DFT results

[DFT (PBEsol)] tetragonal ordered W₀.₅Mo₀.₅O₃ (P4/n), -2% uniaxial strain along [100] (remark: doubtful): hole mass (harmonic mean over directions) = 1.202 m_e
[DFT (PBE)] trigonal Ba₃ZrSn₂O₉ (P3̄m1) (remark: doubtful): hole mass (harmonic mean over directions) = 1.187 m_e
[PBE+U] tetragonal KYSi₂O₆ (I4̄2m) (remark: doubtful): hole mass (harmonic mean over directions) = 1.074 m_e
[PBE+D4] monoclinic LiAu₇O₄ (C2/m): hole mass (harmonic mean over directions) = 0.249 m_e
[DFT (PBE)] orthorhombic Ag₂O₃ (silver sesquioxide) (Fdd2), +0.8% uniaxial strain along [001]: hole mass (harmonic mean over directions) = 3.405 m_e, energy relative to the unstrained cell = 0.009 meV/atom, uniaxial stress, positive in tension = 0.234 GPa
[DFT (PBE)] SnMoS4, sheet (remark: doubtful: the gap is so narrow that the bands may be inverted): hole mass (harmonic mean over directions) = 0.544 m_e
[DFT (PBE)] orthorhombic Ba₄MgZr₅O₁₅ (Cmmm) (remark: doubtful): hole mass (harmonic mean over directions) = 2.057 m_e
[DFT (PBEsol)] rhombohedral ordered TiPtGe₀.₅Si₀.₅ (R3m): hole mass (harmonic mean over directions) = 0.698 m_e
[DFT (PBEsol)] Na3LiI4 (P-43m) (remark: doubtful): hole mass (harmonic mean over directions) = 1.283 m_e
[DFT (PBEsol)] Sr2ScNbO6 (I4/m), +3% uniaxial strain along [100] (remark: doubtful): hole mass (harmonic mean over directions) = 2.069 m_e
[WC] cubic RbSnF₃ (Pm3̄m): hole mass (harmonic mean over directions) = 0.212 m_e
[PBE+D3] Ag2PbSnSe4 (I-4): hole mass (harmonic mean over directions) = 0.739 m_e